Calculations on CdZnTe2 in P3m1 with DFT (LDA) yield a hole mass (harmonic mean over directions) of 0.184 m_e.